First-principles data

r2SCAN gives Nb3Mn8Ir (P3m1) a lattice constant a of 4.724 Å and a lattice constant c of 7.781 Å.

HSE06 predicts that La2Ir (P-3m1) has a density of states within about 0.4 eV of the Fermi level of 0.629 states/eV per atom.

PET-MAD-S 1.6 (machine-learned potential) gives Ge at the Al position (site 3 of 4) in GaAl2N2P (P1) (1 in every 8 substituted) a substitution energy of 2.89 eV.

r2SCAN+SOC gives WMo3(110) (Fm-3m) (8.9 Å thick film) (remark: doubtful: it includes the strain energy of another functional's geometry) a surface energy of 3.19 J/m².

rev-vdW-DF2 predicts that a two-dimensional crystal of 2H-VS2 (P6_3/mmc) (1L nanosheet) has a magnetic moment of 0.29 μB per atom.

PBEsol predicts that CsYTe2 (Cmcm) has a volume of 37.8 Å³ per atom.

PBEsol gives the (10-10) surface of Rb2LiCrI6 (P-3m1) (13.6 Å film) a largest spin moment on one atom of 3.030 μB.

LDA gives the (100) surface of TiV2Mn (Immm) (4.4 Å film) (remark: doubtful) a density of states within about 0.2 eV of the Fermi level of 1.154 states/eV per atom, a spin polarisation near the Fermi level of -6.10 % and a largest spin moment on one atom of 3.571 μB.